Calculated properties

When In7P5As2 [R3m] is calculated with r2SCAN meta-GGA, the mean electron effective mass is 0.05 m_e. When Hf₆Nb₂VIn₃ [#65] is calculated with HSE06 hybrid DFT (remark: doubtful), the largest spin moment on one atom is 2.528 μB. When TaNb₂V₂ [#8] is calculated with WC, the density of states within about 0.4 eV of the Fermi level is 1.493 states/eV per atom. We ran r2SCAN meta-GGA on Cu₆MgAl [#187] and found that its resistivity from phonons at 300 K (in the basal plane) is 6.299 μΩ cm, its resistivity from phonons at 300 K (along c) is 3.966 μΩ cm, its electron-phonon coupling constant λ is 0.259 and its electrons' mean free path at 300 K is 19.73 nm. We ran r2SCAN+D3(BJ) on RuNO2F6 [Cmmm] (at 3 GPa) and found that its volume is 11.6 Å³/atom. We ran GGA-PBEsol on Be5Zr [P6/mmm] and found that its resistivity from phonons at 300 K (in the basal plane) is 31.10 μΩ cm, its resistivity from phonons at 300 K (along c) is 31.75 μΩ cm, its electron-phonon coupling constant λ is 0.400 and its electrons' mean free path at 300 K is 9.154 nm. We ran GGA-PBEsol on CdZnGe2Sb4 [I-4] and found that its formation energy is 0.05 eV/atom. Experiment gives unstrained SiC (3C, F-43m) a smallest direct gap of 5.8 eV (X5v-X1c critical point transition, assigned with band calculation, reflectivity). We ran GGA-PBEsol on 2H-SiC (-0.75% biaxial strain parallel to (112̄0)) and found that its calculated smallest direct gap is 3.780 eV. We ran MACE-MPA-0 (machine-learned potential) on Rb₂NaInBr₄ [#10] and found that its lowest optical phonon at the zone centre (negative if imaginary) is 27.43 cm⁻¹. We ran PET-OMat-S (machine-learned potential) on Nb₂Pb [#139] and found that its bulk modulus is 130 GPa. We ran GGA-PBEsol on In₄P₂AsSb [#156] (remark: doubtful) and found that its lattice thermal conductivity along the c axis at 300 K is 8.571 W/(m K). When AgNiAu₃Sn [#160] is calculated with GGA-PBEsol, the volume is 17.6 Å³/atom. We ran HSE06 hybrid DFT on WCoPt [#44] and found that its lowest optical phonon at the zone centre (negative if imaginary) is 122.9 cm⁻¹. We ran HSE06 hybrid DFT on Cu₂HgSnSe₃Te [#8] (-0.5% biaxial strain parallel to (010)) (remark: doubtful) and found that its calculated smallest direct gap is 0.341 eV. We ran r2SCAN+D3(BJ) on TiTe₃ [#11] (external pressure of 2 GPa) and found that its lowest optical phonon at the zone centre (negative if imaginary) is 38.91 cm⁻¹. When Zr2Pd4ZnAl [P-3m1] is calculated with BEEF-vdW, the density of states within about 0.2 eV of the Fermi level is 0.673 states/eV per atom.